DFT results

## Ta3TiMo2Pt2 (space group I4mm, No. 107)
EAM (force field) results
θ_D^el: 271.6 K

## Sc4Ge3 (space group I-43d, No. 220), Sn_Ge, 16.7% Sn doping
r²SCAN results
N(E) within ~0.4 eV of E_F: 0.477 states/eV per atom

## RuCo2Ni3Al6 (space group I4mm, No. 107), Co_Ni^{0} (site 3 of 3), 24 atoms per supercell
GGA-PBEsol results
N(E) within ~0.4 eV of E_F: 0.503 states/eV per atom
spin polarization around the Fermi energy: 2.61 %
total spin magnetic moment of the cell: 1.073 μB
maximum atom-resolved spin moment: 0.258 μB

## γ-Nb4N3 (space group I4/mmm)
HISS results
N(E) within ~0.4 eV of E_F: 0.262 states/eV per atom

## CdZn5S3Se3 (space group R3, No. 146), V_S^{0} (site 2 of 3), 24-atom cell, chemical potentials of the pure elements
LDA results
ΔE_f: 4.1 eV

## PtNi2Cu3 (0 1 0) (space group Cm, No. 8), t_film = 3.9 Å
r²SCAN results
remark: doubtful
spin polarization around the Fermi energy: -32.89 %

## Cs2Pb2IBr5 (space group Cm, No. 8)
GGA-PBEsol results
Hill shear modulus: 6.56 GPa
VRH Young's modulus: 17.41 GPa
highest zone-center phonon frequency of the computed cell: 141.4 1/cm
energy of mixing ΔE_mix (reference states: CsPbI3 and CsPbBr3, both in space group Cmcm): 2.232 meV per atom
ν_VRH: 0.326
polycrystalline longitudinal sound velocity: 2.214 km s⁻¹

## ScHf2Rh4Zn (space group R-3m, No. 166)
r²SCAN results
lattice constant a: 4.486 angstrom
length of lattice vector c: 22.05 angstrom

## Hg2As3Br (space group C2/c, No. 15)
r2SCAN+D3(BJ) results
remark: doubtful: it includes the strain energy of another functional's geometry
E_form: -0.2 eV/atom

## MgZnO2 (space group P6_3mc, No. 186), V_Zn^{0}, 32 atoms per supercell
GGA-PBEsol results
total spin magnetic moment of the cell: 1.968 μB
maximum atom-resolved spin moment: 0.396 μB

## BaCuSn2 (space group Cmcm), (001) surface, 6.9 Å film
LDA results
N(E) within ~0.2 eV of E_F: 0.816 states/eV per atom

## CdZnS2 (1 1 0) (space group Pmn2_1, No. 31), t_film = 13.7 Å
r²SCAN results
electron affinity: 4.0 eV

## Sc4Ir2Si (10-11) (space group R-3m, No. 166), t_film = 15.4 Å
GGA-PBEsol results
electron work function: 3.1 eV

## IrIn8O8 (space group I4/mmm, No. 139), Pb_In (site 2 of 2), site fraction 1/16
r²SCAN results
ΔE_sub: 0.1 eV

## PbSnS2 (10-10) (space group P-3m1, No. 164), t_film = 8.3 Å
HISS results
remark: doubtful: it includes the strain energy of another functional's geometry
surface energy per unit area: 0.3 J m-2

## chalcopyrite copper gallium telluride, As_Cu, site fraction 1/8
r²SCAN results
average bond length at the dopant site (4 nearest neighbors): 2.696 angstrom
relative change in volume per atom: 2.218 %

## Zr2Ni2Au (space group P4/mbm)
PET-OMat-S (machine-learned potential) results
bulk modulus B_0: 147 GPa

## Ta2Mo3 (space group R-3m, No. 166), V_Ta^{0}, 35-atom cell, Ta-rich growth conditions
r²SCAN results
ΔE_f: 4.7 eV

## GdGa2 (11-20) (space group P6/mmm, No. 191), t_film = 8.4 Å
r²SCAN results
net magnetic moment μ: 2.5 μB/atom

## Sc4CoSb (1 1 0) (space group C2/c, No. 15), t_film = 12.8 Å
r2SCAN+rVV10 results
surface energy per unit area: 1.1 J m-2

## YNi2Cu4 (1 0 1) (space group I4/mmm, No. 139), t_film = 11.3 Å
HSE12s+SOC results
N(E) within ~0.2 eV of E_F: 0.371 states/eV per atom

## MnNiF6 (space group R-3)
DD-RSH-CAM results
calculated largest E_g near the Fermi energy: 5.783 eV
calculated energy of the lowest unoccupied state relative to the highest occupied state: 5.783 eV
maximum atom-resolved spin moment: 2.871 μB

## Mn5Fe2Ni3 (space group Cmmm, No. 65)
PBEsol+DMFT results
highest long-lived on-site d-electron moment in the paramagnetic (PM) phase: 3.485 μB
maximum equal-time d-shell moment: 3.650 μB

## HfZr3S8, sheet
r²SCAN results
lattice constant a: 7.356 angstrom
distance between the outermost atomic planes: 2.879 angstrom

## Ta3B4 (space group Immm, No. 71), Ca_Ta (7-fold site), site fraction 1/15
r2SCAN+SOC results
N(E) within ~0.4 eV of E_F: 0.218 states/eV per atom

## Ni6ZnGa8 (space group R-3, No. 148), V_Ga^{0} (6-fold site), 30 atoms per supercell
HSE06 results
N(E) within ~0.4 eV of E_F: 0.293 states/eV per atom

## Ti2VSi3 (space group Amm2), neutral Si-on-Ti antisite (site 1 of 2), 36-atom cell, from the pure elements
GGA-PBEsol results
ΔE_f: 0.6 eV

## RbNbI6 (space group R-3)
GGA-PBEsol results
remark: doubtful
m_e*: 1.09 mₑ

## Ag2CuAl4 (space group R3m, No. 160), In_Al (next to 3 Ag, 6 Al and 3 Cu), site fraction 1/16
r²SCAN results
N(E) within ~0.4 eV of E_F: 0.319 states/eV per atom

## In2Ga6As2Bi5Sb (space group Fmm2, No. 42)
r²SCAN results
E_form: -0.1 eV/atom

## TiCuGeSi (1 0 0) (space group P4/nmm, No. 129), t_film = 5.4 Å
r²SCAN results
N(E) within ~0.2 eV of E_F: 0.602 states/eV per atom

## MgAu2F8 (space group C2/m, No. 12), sheet, 2 layers thick
LDA results
electron affinity: 6.5 eV